DFT results

splitting of surface-bound CH3OH into surface-bound CH2OH and H on the ruthenium (0001) surface already carrying 1.3 ethylcyclopentadienyl ligands per square nanometer, lateral cell area: 1.59 nm² | harmonic transition-state theory on rev-vdW-DF2 (remark: this method missed its lab check on clean surfaces' barriers; any barrier to entering the layer is left out) | log10 of the reactive uptake coefficient at 300 °C, excluding site blocking by the layer -4.0
the reaction SiF4* → SiF3* + F* on Mo(321) precovered with 16.2 Si per nm², 1.11 nm² cell | harmonic transition-state theory on RPBE//rev-vdW-DF2 | log₁₀ of the surface reaction probability per collision from the gas phase at 300 °C -17.1